Q: What does PBEsol ΔSCF on r²SCAN+rVV10 geometries give for a surface O atom (bonded to H, and to C of the adsorbate; donating an H bond to O; 0.5 Å above the adsorbate-free surface's top heavy atom) beside reacted HNCO (turned into CH2NO2 (with OH from the slab, on Si)) on hydroxylated α-cristobalite SiO₂(101) (single silanols, 4.9 OH/nm²) (0.61 nm⁻² coverage) (remark: its lab check passed, but had no case like this; other products may be lower)?
A: The O 1s core-electron binding energy (CEBE) from the adsorbate-free substrate's vacuum level on a scale anchored to one measured line is 539.48 eV and the O 1s CLS relative to the substrate component is 1.53 eV.